SnGeSi10 [Pm, No. 6] / optB88-vdW (remark: doubtful: it includes the strain energy of another functional's geometry) / ΔH_mix relative to GeSi5 (P21/m) and SnSi5 (P21/m): 5.027 meV per atom